First-principles data

Formula	Symmetry	Case	Theory	Remark	Result
Cd3S2Se	Immm	neutral Cd vacancy (site 1 of 2), 30-atom cell, from the pure elements	HSE06 hybrid DFT	doubtful: it includes the strain energy of another functional's geometry	formation energy E_f 3.34 eV
K2NiF4-type Ca2SiO4	I4/mmm	V substituting for Si, 1 in 9	DFT (PBEsol)	-	substitution energy 1.41 eV
Hf5C4N	I4/m	(110) surface, 10.3 Å film	r2SCAN+SOC	doubtful	E_vac − E_F 3.38 eV
Pb7S2Se2Te3	P-1, no. 2	neutral lead monovacancy (V_Pb) (next to 2 Se and 4 Te), 28-atom supercell	LAK	-	theoretical max. energy gap near E_F 1.272 eV; theoretical HOMO-LUMO gap 0.000 eV
MnAl (110)	Pm-3m, no. 221	10.3 Å thick film	DFT (PBEsol)	-	E_vac − E_F 4.76 eV
KAgF4	I4/mcm, no. 140	neutral potassium monovacancy (V_K), 24-atom supercell	PBEsol+D3(BJ)	-	theoretical max. energy gap near E_F 1.776 eV; theoretical HOMO-LUMO gap 0.000 eV
Ba2CaReO6	I4/m	Tc substituting for Re, 1 in 4	HSE06 hybrid DFT	doubtful: it includes the strain energy of another functional's geometry	substitution energy 0.88 eV
Ag3ZnIn3	P63/mmc, no. 194	-	DFT-LDA	-	electronic density of states near the Fermi level (within about 0.4 eV) 0.322 states/eV per atom
Ba3In2Sb4	C2/m, no. 12	-	MACE-MPA-0 (machine-learned potential)	-	Debye temperature Θ_D from the average sound velocity 148.8 K
gahnite (ZnAl2O4)	-	niobium substitutional on zinc (Nb_Zn), sublattice concentration 1/8	HSE06 hybrid DFT	doubtful: it includes the strain energy of another functional's geometry	substitution energy 3.72 eV
Ru5Ir (10-10)	P-62m, no. 189	4.0 Å thick film	DFT (PBEsol)	doubtful	electronic density of states near the Fermi level (within about 0.2 eV) 1.556 states/eV per atom
TiSn2TaS8	-	sheet	DFT-LDA	-	E_vac − E_F 6.04 eV
Hf4VC5	R-3m	-	rev-vdW-DF2	-	electronic density of states near the Fermi level (within about 0.4 eV) 0.265 states/eV per atom
KCaSbI6 (11-20)	P312, no. 149	11.8 Å thick film	r2SCAN meta-GGA	-	E_surf 0.18 J/m2
Fe2B2O5	P-1	Zn substituting for B (site 1 of 2), 1 in 8	DFT (PBEsol)	-	cell parameter a 3.074 Å; b lattice parameter 6.406 Å; lattice constant c 9.189 Å; mean distance between the dopant and its 3 nearest neighbours 1.831 Å; lattice volume change on a per-atom basis 3.551 %
Au5Ag4Ge	P4/mmm, no. 123	-	HSE06 hybrid DFT	-	electronic density of states near the Fermi level (within about 0.2 eV) 0.236 states/eV per atom